Computed values

reaction Co(tmeda)* → Co* + tmeda* on Co/Si-terminated CoSi2(110), tmeda: tetramethylethylenediamine by rev-vdW-DF2 (remark: the saddle is mainly another motion than the bond's breaking) → Co-N bond length in the transition state (breaking bond) 2.23 Å, ν_imag of the transition state (magnitude, slab frozen) 118 cm-1, Bader charge on the adsorbate in the transition state (net) 0.14 e, ZPE(TS) − ZPE(reactant state) -0.01 eV
reaction Co(iPr-dad)2* → Co(iPr-dad)* + iPr-dad* on Co/Si-terminated CoSi(100) precovered with 20.5 Co per nm², 1.56 nm² cell, iPr-dad: 1,4-diisopropyl-1,4-diazabutadiene by rev-vdW-DF2 (remark: the barrier may be far too high, as the path may not begin at the reactant's lowest pose; the surface itself rearranges; DFT didn't follow the whole path) → Co-N bond length in the transition state (breaking bond) 2.97 Å, ν_imag of the transition state (magnitude, slab frozen) 40 cm-1, Bader charge on the adsorbate in the transition state (net) -0.60 e, ZPE(TS) − ZPE(reactant state) 0.07 eV